Calculations on TaVCSi (R3m) with DFT-PBE yield a mass density of 8.718 g cm⁻³, a mean nearest-neighbour distance of 2.226 angstrom, a unit cell dimension a of 3.038 angstrom, a cell length c of 19.44 angstrom and a ⟨dNN⟩ (V site, 3-fold coordination) of 2.027 angstrom.

With DFT-PBEsol, we obtain for CdTl2SnSb4 (Cm) a mass density of 6.587 g cm⁻³, a mean nearest-neighbour distance of 2.820 angstrom, a unit cell dimension a of 15.38 angstrom, a b-axis length of 4.659 angstrom, a cell length c of 8.052 angstrom and an angle between the a and c axes of the conventional cell of 99.84 °.

With DFT-r2SCAN, we obtain for Sn2Pb5Si (R3m) a mass density of 7.247 g cm⁻³, a mean nearest-neighbour distance of 2.828 angstrom, a unit cell dimension a of 4.703 angstrom, a cell length c of 46.71 angstrom and a ⟨dNN⟩ (Pb site, 4-fold coordination) of 2.931 angstrom.

Calculations on Mg7S5Se2 (I-4m2) with DFT-PBEsol yield a mass density of 2.464 g cm⁻³, a mean nearest-neighbour distance of 2.469 angstrom, a unit cell dimension a of 4.057 angstrom, a cell length c of 40.01 angstrom and a ⟨dNN⟩ (Mg site, 4-fold coordination) of 2.482 angstrom.

With DFT-PBEsol, we obtain for Eu2PtAu (Fm-3m) ((001) biaxial strain, ε = +2.4%) a mass density of 12.41 g cm⁻³, a mean nearest-neighbour distance of 3.117 angstrom, a shortest Au nearest-neighbour distance of 3.117 angstrom, a largest Au–ligand distance in the first coordination shell of 3.117 angstrom and a strain perpendicular to the (001) plane of -2.830 %.

With DFT-PBEsol, we obtain for TaZrTi2Si4 (Pmmm) a mass density of 6.479 g cm⁻³, a mean nearest-neighbour distance of 2.594 angstrom, a unit cell dimension a of 3.642 angstrom, a b-axis length of 4.478 angstrom, a cell length c of 7.549 angstrom and a ⟨dNN⟩ (Ta site, 12-fold coordination) of 2.849 angstrom.

Calculations on rock-salt InN (Fm-3m) with DFT-PBE yield a mass density of 8.198 g cm⁻³, a mean nearest-neighbour distance of 2.354 angstrom, a unit cell dimension a of 4.708 angstrom and a ⟨dNN⟩ (In site, 6-fold coordination) of 2.354 angstrom. In the lab, InN (wurtzite, P63mc) shows a density of 6.88 g/cm³ (300 K).

With DFT-PBEsol, we obtain for AgCo2AlO4 (C2/m) a mass density of 6.342 g cm⁻³, a mean nearest-neighbour distance of 1.919 angstrom, a unit cell dimension a of 12.05 angstrom, a b-axis length of 2.848 angstrom, a cell length c of 4.877 angstrom and an angle between the a and c axes of the conventional cell of 98.00 °.

With DFT-PBEsol, we obtain for Cu2MgSiO4 (P-3m1) a mass density of 4.781 g cm⁻³, a mean nearest-neighbour distance of 1.838 angstrom, a unit cell dimension a of 2.916 angstrom, a cell length c of 11.48 angstrom and a ⟨dNN⟩ (Mg site, 6-fold coordination) of 2.018 angstrom.

With DFT (LDA), we obtain for Zn3S2Se (Cc) a mass density of 4.785 g cm⁻³, a mean nearest-neighbour distance of 2.314 angstrom, a unit cell dimension a of 6.607 angstrom, a b-axis length of 11.45 angstrom, a cell length c of 6.604 angstrom and an angle between the a and c axes of the conventional cell of 109.4 °.

With DFT-PBE, we obtain for Si3P4 (I-43d) a mass density of 2.619 g cm⁻³, a mean nearest-neighbour distance of 2.277 angstrom, a unit cell dimension a of 8.082 angstrom and a ⟨dNN⟩ (P site, 3-fold coordination) of 2.277 angstrom.

With DFT-PBEsol, we obtain for strontium hydride fluoride (F-43m) ((001) biaxial strain, ε = -1.5%) a mass density of 3.792 g cm⁻³, a mean nearest-neighbour distance of 2.483 angstrom, a shortest Sr nearest-neighbour distance of 2.483 angstrom, a largest Sr–ligand distance in the first coordination shell of 2.483 angstrom and a strain perpendicular to the (001) plane of 1.063 %.